[HISS] nitrogen on the oxygen site near the interface of a-Al2O3 on a-InGaZnO4, within non-crystalline InGaZnO4, 2.7 Å from interface no. 2 (remark: one site in one model; shallow levels aren't counted; the defect moves or rebonds away from this site; includes a wider rearrangement of the stack; a more oxidized form may be more stable): stable charge state at the VBM of amorphous InGaZnO4 = 5 e
[HSE06] N on O's site near the interface of amorphous SiO2 on amorphous InGaZnO4 (model 2), 1.5 Å into the amorphous InGaZnO4 from interface 1 (remark: one site in one model; shallow levels aren't counted; includes a wider rearrangement of the stack; a more oxidized form may be more stable): stable charge state at the VBM of amorphous InGaZnO4 = 5 e